orthorhombic antipolar polymorph of ZrO2 with Pbca symmetry, coherent with the (111) plane of the polar phase at +2% biaxial strain, in its own most stable orientation by r²SCAN (remark: not checked against measurements) -> ΔE relative to the polar Pca2_1 film 3.1 meV per formula unit
antipolar orthorhombic Pbca HfO2 with a barium cation fraction of 3.12% and a compensating oxygen-vacancy concentration of 1.56% of O sites, film constrained in plane to the (111) net of the polar phase, biaxially strained by +1%, own lowest-energy orientation, alloy modeled by one Hf31BaO63 SQS by GGA-PBEsol (remark: not checked against measurements) -> ΔE relative to the polar Pca2_1 film -11.4 meV per formula unit
antipolar orthorhombic Pbca Hf0.5Zr0.5O2 with a gadolinium cation fraction of 6.25% and a compensating oxygen-vacancy concentration of 1.56% of O sites, film constrained in plane to the (001) net of the polar phase, biaxially strained by 0%, own lowest-energy orientation, alloy modeled by one Hf15Zr15Gd2O63 SQS by r²SCAN (remark: not checked against measurements) -> ΔE relative to the polar Pca2_1 film -6.9 meV per formula unit
orthorhombic antipolar polymorph of Hf0.5Zr0.5O2 with Pbca symmetry, film constrained in plane to the (111) net of the polar phase, biaxially strained by -2%, own lowest-energy orientation, alloy modeled by one Hf16Zr16O64 SQS by r²SCAN+rVV10 (remark: not checked against measurements) -> ΔE relative to the polar Pca2_1 film -23.3 meV per formula unit
Ce-doped antipolar orthorhombic Pbca Hf0.5Zr0.5O2 with 6.25% of the cation sites occupied by Ce, film constrained in plane to the (001) net of the polar phase, biaxially strained by -3%, own lowest-energy orientation, alloy modeled by one Hf15Zr15Ce2O64 SQS by HSE06 on r²SCAN+rVV10 geometries (remark: not checked against measurements) -> ΔE relative to the polar Pca2_1 film -82.0 meV per formula unit
P21/c HfO2 with 6.25% of the cations replaced by Si, film constrained in plane to the (001) net of the polar phase, biaxially strained by 0%, own lowest-energy orientation, alloy modeled by one Hf30Si2O64 SQS by GGA-PBEsol (remark: not checked against measurements) -> ΔE relative to the polar Pca2_1 film -28.5 meV per formula unit
polar orthorhombic ZrO2 (space group 29) with cation-site Y at 6.25% and compensating O vacancies on 1.56% of the O sublattice, film constrained in plane to the (111) net of the polar phase, biaxially strained by -1%, own lowest-energy orientation, alloy modeled by one Zr30Y2O63 SQS by r²SCAN (remark: not checked against measurements) -> ΔE relative to the polar Pca2_1 film -0.2 meV per formula unit
antipolar orthorhombic (Pbca) HfO2 with Ca on 3.12% of the cation sites and compensating vacancies on 1.56% of the O sites, clamped to the polar phase's (001) plane at +2% biaxial strain, in its own lowest orientation, one quasi-random Hf31CaO63 cell by LDA (remark: not checked against measurements) -> ΔE relative to the polar Pca2_1 film -30.2 meV per formula unit